[HSE06] zinc-blende InAs in F-43m, Ti substitutional on In: nearest-neighbour Ti–As distance, charge state 0 = 2.55 Å, Δr(Ti) from the lattice site, q = 0 = 0.08 Å